MnZnTe2 [No. 8] by PBEsol => magnetic moment 0.0 μB/atom
Zr2NbCN2 [Pm] by r²SCAN => density of states within about 0.4 eV of the Fermi energy 0.480 states/eV per atom
Al2SeS [No. 31], -1.6% [100] uniaxial strain by PET-OMat-S (machine-learned potential) => average volume per atom 25 A^3/atom
SnGeTe2 [No. 227] by PBE => relative energy vs. R-3m ordering 0.064 meV per atom
Cr2Te3 [No. 148], -1% (11-20) biaxial strain by PBEsol => εzz (z normal to the (11-20) plane) 0.727 %
BiNaSSe [No. 109], -1% (110) biaxial strain by PBEsol => harmonic average of the effective mass of holes over crystal directions 0.141 m_e, strain energy 1.326 meV per atom, avg. in-plane stress (+ = tension) -0.756 GPa
B6N5Sb [No. 8] by GFN1-xTB (tight binding) => lowest optical-branch frequency at the BZ center (negative for an imaginary mode) 123.1 cm-1
Mo3WS6Se2 [No. 8], +4.5% (100) biaxial strain by PBE+D3(BJ) => calculated E_gap 0.3 eV
CsSnClI2 [Pmmm] by PBE (remark: without LO-TO splitting) => highest optical phonon frequency at Γ 110 cm-1
Te3O4 [No. 47], at 2 GPa by PBE+D3(BJ) => average volume per atom 21 A^3/atom
NbBa2BiO6 [No. 123] by PBEsol => density ρ 7.175 g/cm³, mean NN distance 2.242 Å, a-axis length 4.271 Å, unit-cell edge length c 8.532 Å, average distance from the Bi site to its 6 nearest neighbors 2.208 Å
Pb3CdSeTe3 [Amm2] by PBEsol => longest Te–neighbour distance in the first coordination sphere 3.394 Å